At the r2SCAN on HSE06 geometries level, a substitutional platinum atom in diamond cubic Si (charge +1, spin 1/2, about C3v symmetry, nucleus: Si with 4 Si at 2.35 to 2.36 Å, 5.88 Å from the atom with the most spin, mean of 3 alike) shows a site spin magnetisation (Voronoi-cell integration) of 0.010 electrons.